First-principles data

| Compound | System | Functional | Remark | Result |
|---|---|---|---|---|
| CO2 adsorbed on bare CoSi2(111), ending in a Si-Co-Si trilayer | coverage 0.91 per nm², intact | r2SCAN+rVV10 in VASP | not checked against measurements | E_ads (negative for stable adsorption) -0.96 eV |
| CH3/W(110) adsorption system | - | r2SCAN+rVV10//rev-vdW-DF2 | the same calculation in rev-vdW-DF2 missed its lab check | adsorption energy (negative values indicate binding) -2.76 eV; formation energy w.r.t. CH4(g) + H2(g) -0.41 eV |
| Ru(C6H6)(chd) adsorbed on Ru(0001) precovered with 7.5 H per nm² | 1.59 nm² cell, chd: 1,3-cyclohexadiene | r2SCAN+rVV10//rev-vdW-DF2 | the same calculation in rev-vdW-DF2 missed its lab check on clean surfaces | adsorption energy (negative values indicate binding) -1.99 eV; change in adsorption energy relative to the clean surface (positive = weaker binding) 0.16 eV |
| AlCl3 on F-functionalized α-cristobalite SiO2(101) (4.9 F per nm²) | adsorbed as the whole molecule, 0.61 per square nanometre | RPA+rSE@PBEsol//r2SCAN+rVV10 | not checked against measurements; counts from the monomer, though the vapour can be largely dimers | E_ads (negative for stable adsorption) -0.64 eV |
| N2 adsorbed on bare Co(0001) | coverage 1.19 per nm², intact | rev-vdW-DF2 | the same calculation in r2SCAN+rVV10 missed its lab check | E_ads (negative for stable adsorption) -0.57 eV |
| AlCl3 adsorbed on Si(111), with one H on each top Si atom | coverage 0.87 per nm², intact | HSE06-D3//r2SCAN+rVV10 | not checked against measurements; counts from the monomer, though the vapour can be largely dimers | E_ads (negative for stable adsorption) -0.82 eV |
| HfCl4 adsorbed on AlN(10-10), with one NH2 on each top Al and one H on each top N | coverage 1.08 per nm², intact | r2SCAN+rVV10 | not checked against measurements | E_ads (negative for stable adsorption) -2.24 eV |
| SiH3(NiPr2) on bare alpha-Al2O3(0001) | adsorbed as the whole molecule, 0.73 per square nanometre | ωB97M-V//r2SCAN+rVV10 | not checked against measurements; at best metastable, as a reacted form is lower in r2SCAN+rVV10 | E_ads (negative for stable adsorption) -2.05 eV |